Calculated properties

At the MACE-MPA-0 (machine-learned potential) level, K2Mg2Si2O7 (P-31m) shows a formation energy of -2.71 eV per atom.

According to DFT-PBEsol, Bi$_2$CuK$_5$ (R$\bar{3}$m) has a formation energy of -0.29 eV per atom.

According to vdW-DF2, PdPtFeV (I$\bar{4}$m2) (remark: doubtful: it includes the strain energy of another functional's geometry) has a formation energy of -0.19 eV per atom.

According to PET-MAD-S 1.6 (machine-learned potential), Pb$_3$SnBa$_2$Te$_6$ (Cm) has a formation energy of -0.99 eV per atom.

According to DFT-HSE06, La$_6$CO$_5$ (C2/m) (remark: doubtful: it includes the strain energy of another functional's geometry) has a formation energy of -2.47 eV per atom.

According to PET-MAD-S 1.6 (machine-learned potential), WVTaSi$_6$ (Fmm2) has a formation energy of -0.35 eV per atom.

According to AM05, Cu$_3$Co (P$\bar{6}$m2) (remark: doubtful: it includes the strain energy of another functional's geometry) has a formation energy of 0.09 eV per atom.

According to optB88-vdW, Ti$_3$Nb$_2$Hf$_2$C$_7$ (R$\bar{3}$m) (remark: doubtful: it includes the strain energy of another functional's geometry) has a formation energy of -0.88 eV per atom.

At the r²SCAN+rVV10 level, tantalum diselenide (R$\bar{3}$m) (remark: doubtful: it includes the strain energy of another functional's geometry) shows a formation energy of -0.90 eV per atom.

At the r²SCAN+D3(BJ) level, ZnSr$_2$O$_3$ (C2/c) shows a formation energy of -2.58 eV per atom.

At the SevenNet-l3i5 (machine-learned potential) level, Co$_3$Mn$_2$Si (Cmmm) shows a formation energy of -0.25 eV per atom.

According to r²SCAN+SOC, MoTa$_3$AsP$_3$ (Amm2) (remark: doubtful: it includes the strain energy of another functional's geometry) has a formation energy of -0.83 eV per atom.

At the WC level, TiMgLi$_2$O$_4$ (I$\bar{4}$m2) (remark: doubtful: it includes the strain energy of another functional's geometry) shows a formation energy of -2.80 eV per atom.

At the DFT-r2SCAN level, In8AsP2Sb5 (Cm) shows a formation energy of -0.26 eV per atom.

At the PET-MAD-S 1.6 (machine-learned potential) level, Al$_{12}$Pt$_2$SrBa (I4/mmm) shows a formation energy of -0.53 eV per atom.

According to mBEEF, CsCl-type TbMg (remark: doubtful: it includes the strain energy of another functional's geometry) has a formation energy of -0.04 eV per atom.